- Ge1 Mn1 Zr1 in P-62m, No. 189, uud state: LDA (remark: doubtful: it relaxed to a cell whose proportions differ from the given one's by over 8%) computed band gap 0.0 eV
- C38H40Cl6N6O2S2 in P-1, No. 2, under 0.5 GPa pressure: AM05 computed band gap 0.6 eV
- Fe7 Ni1 in P2/m, No. 10: HSE12s computed band gap 0.0 eV
- Al2 C6 Cl10 N2 S4 in P-1, No. 2, +2% strain along [001], no Poisson relaxation: HSE06+D3 computed band gap 1.5 eV
- O12 Re1 U3 in Im-3m, No. 229, (110) biaxial strain, ε = +2.25%: HSE (remark: doubtful) computed band gap 0.8 eV
- Ba1 O6 Pb1 Sn2 in R32, No. 155: TASK computed band gap 2.8 eV
- Al2 Mo1 O8 Sb1 in Cmmm, No. 65: PBEsol+DMFT (remark: not the ground state) computed band gap 0.5 eV
- SrCaMgPAs in Cmc21, +2.4% biaxial strain in the (100) plane: HSE computed band gap 2.0 eV
- B2 Mn5 in C2/c, No. 15, +3% uniaxial deformation along [010]: HSE computed band gap 0.0 eV
- Mo1 Ta6 W1 in I4/mmm, No. 139: TM computed band gap 0.0 eV
- NbTa in Cmmm, on the lattice of NbMo: LDA computed band gap 0.0 eV
- Ti3Pb in I4/mmm: MS-PBEl computed band gap 0.0 eV
- Mg1 O4 Sr1 in C2, No. 5: r²SCAN computed band gap 3.4 eV
- Cd1 Hg1 Se2 Te2 Zn2 in P1, No. 1, lattice parameters set to MgHgZn2Te2Se2 values: HSE computed band gap 1.3 eV
- α-cristobalite germanium dioxide, -1.6% uniaxial deformation along [110]: evGW0@r2SCAN computed band gap 6.7 eV; vs experiment: unstrained GeO2 (amorphous): optical gap = 5.63 eV
- Mg4 S1 Se3 in Amm2, No. 38, (001) biaxial strain, ε = +2.4%: DD-r2SCANH computed band gap 4.4 eV
- C2H6N10O2 in P-1, No. 2, under 3 GPa pressure: rVV10 computed band gap 3.0 eV
- Ge1 Mg3 Sc2 in Pm, No. 6, lattice parameters set to Sc2Pb3Ge values: HISS computed band gap 0.0 eV
- C5 Os1 Se5 in C2/c, No. 15: SCAN+rVV10 computed band gap 1.2 eV
- Co2 Ti5 in C2/c, No. 15, +1% uniaxial deformation along [010]: HSE12s computed band gap 0.0 eV
- In3 N4 Y1 in Pm-3m, No. 221, lattice parameters set to ScIn3N4 values: GGA-PBEsol (remark: doubtful: the gap is so narrow that the bands may be crossed or inverted) computed band gap 0.1 eV
- Cd4 Hg1 Se2 Te3 in R3m, No. 160, under 1 GPa pressure: HSE computed band gap 0.8 eV
- thallium hexafluoroantimonate (TlSbF6) in R-3, No. 148, lattice parameters set to TlUF6 values: HSE computed band gap 5.6 eV
- Au4 Pt1 Y1 in F-43m, No. 216: WC computed band gap 0.0 eV
- Co2 Ge2 Pd1 in P4/mbm, No. 127: GAM computed band gap 0.0 eV
- Ge8 Ir6 Mo1 W1 in R3, No. 146, under 16 GPa pressure: GGA-PBEsol computed band gap 0.0 eV
- PdO2F in C2221, +1.5% biaxial strain in the (010) plane: PBEsol+DMFT computed band gap 0.0 eV
- C10H8BCl2N2 in P-1, No. 2: r2SCAN+D3(BJ)-ATM (remark: doubtful: the gap is so narrow that the bands may be crossed or inverted) computed band gap 0.1 eV
- Ge4 Mn1 S5 in I4, No. 79: LDA (remark: not the ground state) computed band gap 0.2 eV
- ReNi5Al in P4/mmm: HSE computed band gap 0.0 eV
- O5 Sb1 Sr1 V1 in P-1, No. 2, (100) biaxial strain, ε∥ = -3%, ε⊥ = 0: r²SCAN computed band gap 2.1 eV
- strontium orthovanadate (Sr3V2O8) in C2/m, No. 12: HSE computed band gap 5.4 eV; vs experiment: Sr3V2O8 (rhombohedral, R-3m): optical gap = 3.85 eV (fundamental absorption boundary, optical absorption)